Computed values

- an As vacancy near the interface of HfO2 on GaAs(110), 7.1 Å into the GaAs from interface 1, the upper (110) face of GaAs against HfO2, at a site bonded to 4 Ga: TASK (remark: one site in one model; the defect moves or rebonds away from this site; the same calculation in HSE06 missed its lab check) -1/-3 trap level above the GaAs valence band edge 0.84 eV
- bilayer of MoSiGeN4 (N-Si-N-Mo-N-Ge-N from the bottom) on MoSiGeN4 (N-Ge-N-Mo-N-Si-N from the bottom) in AbBcBbA AbBcBbA stacking, site letters run upward through the stack, cations lowercase and anions uppercase: r2SCAN+rVV10 (remark: not checked against measurements) ΔE relative to AbBcBbA BcCaCcB stacking 70.48 meV per unit cell, d_int (distance between the layers' facing atomic planes) 3.496 Å